## Sn3GeO8 (space group Immm, no. 71), Sb replacing Sn (site 2 of 2), site fraction 1/6
r²SCAN+D3(BJ) results
remark: doubtful: it includes the strain energy of another functional's geometry
substitution energy E_sub: 1.96 eV

## Cd2SnGeO6 (space group R3, no. 146), In replacing Ge, site fraction 1/4
SevenNet-l3i5 (machine-learned potential) results
substitution energy E_sub: 1.26 eV

## Mg3Zn5O8 (space group Imm2), Bi substituting for Mg (site 2 of 3), 1 in 6
PBE+D3 results
remark: doubtful: it includes the strain energy of another functional's geometry
substitution energy E_sub: 5.15 eV

## Ge3Sb2Se6 (space group Cm, no. 8), Cd replacing Sb (site 1 of 2), site fraction 1/6
PET-OMat-S (machine-learned potential) results
remark: doubtful: it includes the strain energy of another functional's geometry
substitution energy E_sub: -0.84 eV

## AlGa3N4 (space group P3m1, no. 156), O replacing N (site 4 of 4), site fraction 1/16
PBEsol results
substitution energy E_sub: -0.61 eV

## SnPtS2Se2 (space group Pm, no. 6), Sb replacing Se (next to 2 Pt and 1 Sn), site fraction 1/8
PBE+D3(BJ) results
substitution energy E_sub: 0.59 eV

## Au3Cu (space group P4/mmm, no. 123), Fe replacing Cu, site fraction 1/8
PBEsol results
substitution energy E_sub: 0.65 eV

## Cd2SSe (space group Pm, no. 6), Bi replacing Se (site 2 of 4), site fraction 1/8
PBE+D3 results
remark: doubtful: it includes the strain energy of another functional's geometry
substitution energy E_sub: 2.67 eV

## LaAu (space group Cmcm), Li substituting for Au, under -0.5% of biaxial strain in the (001) plane, 1 in 12
r²SCAN results
substitution energy E_sub: 2.02 eV

## PbSb2O6 (space group P-31m, no. 162), W replacing Sb, site fraction 1/12
r²SCAN results
remark: doubtful
substitution energy E_sub: -1.73 eV

## NbVO5 (space group Cc, no. 9), N replacing O (site 5 of 5), site fraction 1/20
PBEsol results
substitution energy E_sub: 4.92 eV

## chalcopyrite AgInSe2, Cd replacing In, site fraction 1/8
LDA results
remark: doubtful: it includes the strain energy of another functional's geometry
substitution energy E_sub: 0.69 eV

## monoclinic KO3Cl, Te replacing Cl, site fraction 1/8
r²SCAN results
remark: doubtful
substitution energy E_sub: -1.36 eV

## GeSi2O6 (space group C2, no. 5), Bi replacing Ge, site fraction 1/4
PBEsol results
substitution energy E_sub: 3.70 eV

## In2Ga3PAs4 (space group Cm, no. 8), Si replacing Ga (site 2 of 3), site fraction 1/9
r²SCAN results
remark: doubtful
substitution energy E_sub: 1.46 eV

## kesterite-type Cu2ZnSnS4, Sb replacing Sn, site fraction 1/4
PBEsol results
remark: doubtful: it includes the strain energy of another functional's geometry
substitution energy E_sub: 1.13 eV

## NaLiGeTeO6 (space group R3, no. 146), Sn replacing Ge, site fraction 1/4
r²SCAN results
substitution energy E_sub: 0.26 eV

## GeSi3 (space group R3, no. 146), As replacing Ge (site 2 of 3), site fraction 1/6
PBEsol results
substitution energy E_sub: 0.45 eV

## Al3BN4 (space group Cmc21), Si substituting for B, 1 in 8
r²SCAN results
remark: doubtful: the cell isn't fully relaxed
substitution energy E_sub: 1.13 eV

## LiCo2 (space group P63/mmc, no. 194), Fe replacing Co (site 1 of 2), site fraction 1/24
r²SCAN results
remark: doubtful: it includes the strain energy of another functional's geometry
substitution energy E_sub: 0.02 eV

## MgCuSn (space group F-43m, no. 216), Li replacing Mg, site fraction 1/8
AM05 results
remark: doubtful: it includes the strain energy of another functional's geometry
substitution energy E_sub: 0.20 eV

## CsRbCl2 (space group P4/mmm, no. 123), Sr replacing Rb, doped at 1 in 8, biaxially strained by +2% in the (001) plane
SevenNet-l3i5 (machine-learned potential) results
substitution energy E_sub: -1.50 eV

## WMo3Se2Te6 (space group P3m1, no. 156), vanadium replacing Mo (site 1 of 3), site fraction 1/9
PBE results
remark: doubtful: it includes the strain energy of another functional's geometry
substitution energy E_sub: -0.38 eV

## SnSSe (space group P3m1), As substituting for Se (site 1 of 2), 1 in 8
SCAN results
remark: doubtful: it includes the strain energy of another functional's geometry
substitution energy E_sub: 1.64 eV